r2SCAN+rVV10//rev-vdW-DF2 predicts that the reaction AlH(CH3)2Cl* → Al(CH3)2Cl* + H* on Al/Ru-terminated RuAl(110) (remark: the same calculation in rev-vdW-DF2 missed its lab check; the saddle is mainly another motion than the bond's breaking; the slab's lower magnetic state isn't used; further bonds break past the saddle) has an activation energy from the adsorbed reactant of 0.14 eV.
rev-vdW-DF2 predicts that the reaction MoO₂(acac)2* → MoO(acac)2* + O* on Mo(110) precovered with 24.0 B per nm² (1.75 nm² cell, acac: acetylacetonate) (remark: this method missed its lab check on clean surfaces' barriers; a ligand has nearly left the adsorbed molecule; the barrier may be too high, as the path starts above the reactants' lowest state; the search may have missed a lower arrangement of the layer) has an activation energy from the adsorbed reactant of 1.40 eV.
optB88-vdW//rev-vdW-DF2 gives CCHCH₂CHC* dissociation to CCHCHCHC* + H* at the (111) surface of platinum (remark: the same calculation in rev-vdW-DF2 missed its lab check) an activation energy from the adsorbed reactant of 1.19 eV.
rev-vdW-DF2 gives the reaction Ir(cod)(Cp)* → Ir(cyclo[CCHCHCHCH])(cod)* + H* on Ir(111) precovered with 1.2 (Cp) per nm² (1.61 nm² cell, cod: 1,5-cyclooctadiene) (remark: this method missed its lab check on clean surfaces' barriers) an activation energy from the adsorbed reactant of 0.24 eV.